DFT results

formula; space group; method; phonon-limited basal-plane resistivity at 300 K [μΩ-cm]; phonon resistivity ρph parallel to c at T = 300 K [μΩ-cm]; e-ph coupling constant; electronic mean free path ℓ at 300 K [nm]
YPd6Al; P4/mmm; DFT (r2SCAN); 28.46; 19.86; 0.354; 9.035